According to r2SCAN, a monoclinic Ag2SiS3(100) slab in P21/c (Ag termination above S, from the bulk band edges) has an ionization potential (IP) of 5.68 eV.

At the HSE06 level, a trigonal CdZnSeS(10-12) slab in P3m1 (a half layer of Cd termination above S, from the bulk band edges) shows an ionization potential (IP) of 6.75 eV.

At the HSE06 level, the (010) surface of Ca2SnO4 in Pbam (ending in O over Ca, from the bulk band edges) shows an ionization potential (IP) of 5.95 eV.

At the HSE06 level, the (100) surface of HfO2 in Pca21 (ending in O over O and Hf, from the bulk band edges) shows an ionization potential (IP) of 8.75 eV.

At the r2SCAN+rVV10 level, a monoclinic C6H6CuN8O4(001) slab in P21/c (N (out of ON2) termination above N, CH, ON (out of ON2) and N, from the bulk band edges) shows an ionization potential (IP) of 7.10 eV.

At the HSE06 level, a monoclinic ScSe2(001) slab in C2/m (Se termination above ScSe, from the bulk band edges) shows an ionization potential (IP) of 5.37 eV.

At the r2SCAN level, the (11-1) surface plane of monoclinic strontium tetrafluoroberyllate (SrBeF4) in P21/c (F (out of 3 F) termination above 2 F (out of 3 F) and Sr, from the bulk band edges) shows an ionization potential (IP) of 9.38 eV.

According to HSE06, an orthorhombic CsTmZnTe3(001) slab in Cmcm (a half layer of CsZnTe termination above Te, from the bulk band edges) (remark: 4f levels left out) has an ionization potential (IP) of 4.66 eV.

According to HSE06, a tetragonal tungstic oxide(102) slab in P4/ncc (O termination above O and W, from the bulk band edges) has an ionization potential (IP) of 9.92 eV.

According to r2SCAN+U, a rhombohedral CoSn(BO3)2(01-12) slab in R-3 (a half layer of O termination above a half layer of B2O2, a half layer of O and CoSn, from the bulk band edges) has an ionization potential (IP) of 7.79 eV.

According to r2SCAN+U+rVV10, the (10-11) surface plane of hexagonal cesium nickel tribromide (CsNiBr3) in P63/mmc (0.5 Br (out of 2 Br) termination above a half layer of Ni, 1.5 Br (out of 2 Br) and CsBr, from the bulk band edges) has an ionization potential (IP) of 7.03 eV.

At the r2SCAN+rVV10 level, a trigonal DyAl3Cl12(10-10) slab in P3112 (2 Cl termination above 2 Cl (out of DyCl2), 2 Al, 2 Cl, 2 Cl, 2 Cl and Dy2Cl6, from the bulk band edges) (remark: 4f levels left out) shows an ionization potential (IP) of 8.70 eV.